When the (100) surface of Au5BiS4 [P-1] (8.1 Å film) is calculated with HSE06 (remark: doubtful: this k-mesh is coarse for a metal), the ionization potential is 5.7 eV.
We ran r2SCAN+SOC on Ga substituting for Sn in Ca3Pd4Sn2 [C2/m] (1 in 8) and found that its density of states within about 0.4 eV of the Fermi level is 0.425 states/eV per atom.
When TaZn₂Al₅ [C2/m, No. 12] is calculated with r2SCAN+SOC, the formation energy is -0.1 eV per atom.
We ran r2SCAN on oxygen-site carbon in Y₄In₂O [P2₁/m, No. 11] (1 in 4) and found that its lattice constant a is 6.357 Å, its lattice constant b is 6.881 Å, its lattice constant c is 9.122 Å, its mean distance from the doped site to its 4 nearest neighbours is 2.235 Å and its change in volume per atom is 0.770 %.
When the (0001) facet of Pd₂TeSe₆ [P3̄1m, No. 162] (14.5 Å film) is calculated with PBEsol, the surface energy is 0.3 J/m².
When Co₄Sb₄TeS₃ [P1, No. 1] is calculated with MACE-MPA-0 (machine-learned potential), the transverse speed of sound in a polycrystal is 2.844 km/s and the elastic Debye temperature is 359.9 K.
We ran PBEsol on indium-site cadmium in YScInAl [P4mm, No. 99] (1 in 8) and found that its substitution energy is 0.2 eV.
When the (100) facet of Ti₇Rh [Immm, No. 71] (7.7 Å film) is calculated with HISS, the calculated band gap is 0.0 eV.